First-principles data

r2SCAN on HSE06 geometries predicts that Cu$_\text{Hf}$ in hafnon (hafnium(IV) silicate) (charge +1, spin 2, about C1 symmetry, nucleus: Cu with 5 O at 1.93 to 2.06 Å, part of the defect and with the most spin) (remark: transition-metal guests' couplings missed their lab check; a lower, rearranged state exists; the orbital term is left out, and may be large) has a ⁶³Cu anisotropic hyperfine constant b (A∥ = a + 2b) of 6.45 MHz. r2SCAN predicts that an O-vacancy defect near the Hf$_{0.5}$Zr$_{0.5}$O$_{2}$(100) (orthorhombic)/Al$_{2}$O$_{3}$ (amorphous) interface (2.1 Å into the orthorhombic Hf0.5Zr0.5O2 from interface 1, at a site bonded to 2 Hf + 1 Zr) (remark: one site in one model; the same calculation in HSE06 missed its lab check) has a (+2/+1) charge transition level above the VBM of orthorhombic Hf$_{0.5}$Zr$_{0.5}$O$_{2}$ of 3.34 eV and a (+1/0) charge transition level above the VBM of orthorhombic Hf$_{0.5}$Zr$_{0.5}$O$_{2}$ of 3.71 eV.